First-principles data

HfO2(-111) (monoclinic, hydroxylated, 2.3 terminal OH + 2.3 bridging OH + 2.3 H2O per nm²), reacted HBr (split into Br (on Hf) and H (on O)), surface concentration Γ = 0.76 nm⁻² by r2SCAN on r2SCAN+rVV10 geometries (remark: other products may be lower) => shift of the vacuum level by the adsorbate (relative to the adsorbate-free surface) 0.23 eV
clean rutile SnO2(110) surface, reacted HfCp(NMe2)3 (split into C9H17HfN2 (on O) and C2H6N (on Sn)), surface concentration Γ = 0.78 nm⁻² by r2SCAN on r2SCAN+rVV10 geometries (remark: other products may be lower) => shift of the vacuum level by the adsorbate (relative to the adsorbate-free surface) -1.63 eV
clean MgO(100), intact adsorbed SiH2I2, surface concentration Γ = 0.71 nm⁻² by r2SCAN on r2SCAN+rVV10 geometries => shift of the vacuum level by the adsorbate (relative to the adsorbate-free surface) 1.09 eV
amorphous Al2O3 with 7.2 OH per nm², intact adsorbed Hf(OtBu)4, coverage 0.45 per nm² by r2SCAN on r2SCAN+rVV10 geometries (remark: one small patch, and a learned potential made the glass; the surface is metastable, as it has a lower form; partly dissociated, with a bond stretched by over 18%; a bond of the surface opens) => shift of the vacuum level by the adsorbate (relative to the adsorbate-free surface) -0.41 eV
Si(100)-(2×1) slab with one OH at the same end of every dimer in a row and one H at the opposite end, intact adsorbed NH3, surface concentration Γ = 0.85 nm⁻² by r2SCAN on r2SCAN+rVV10 geometries (remark: the surface is metastable, as it has a lower form) => shift of the vacuum level by the adsorbate (relative to the adsorbate-free surface) -0.13 eV
pristine wurtzite ZnO(10-10), adsorbed product of the step AlMe2(OiPr) → AlMe(OiPr)* + Me*, surface concentration Γ = 0.75 nm⁻² by r2SCAN on r2SCAN+rVV10 geometries (remark: the product may have lower forms) => shift of the vacuum level by the adsorbate (relative to the adsorbate-free surface) -0.30 eV